Simulation summary

BaLaCd2Zn2 [P-3m1], on the lattice of BaLaAu2Zn2
functional: BLYP
density of states within about 0.2 eV of the Fermi level: 1.078 states/eV per atom